First-principles data

crystal; space group; method; density [g/cm^3]; energy above the convex hull of competing phases [meV/atom]; cohesive energy of the solid [eV/atom]; DOS at EF [per eV per atom]
NbBeSi; P-6m2; DFT-PBE; 5.52; 47; 5.51; 0.35